Computed values

Ga_Zn (site 2 of 2) in monoclinic ordered Mg0.5Zn0.5O in C2/m (sublattice concentration 1/9) was studied in DFT (PBEsol), where its calculated largest energy gap near the Fermi level equals 1.966 eV and its calculated highest occupied to lowest unoccupied eigenvalue gap equals 0.000 eV. Measurements on Mg0.5Zn0.5O (alloy) find a band gap of 4.5 eV (film, metastable solid solution). Within DFT (PBEsol), a film with its surfaces parallel to the (100) planes of intermetallic FeCo2Ni2 (film thickness ~11 Å, plane indexed on the ordered lattice, Mn replacing the outermost Co atoms) is found to have a work function φ of 4.35 eV.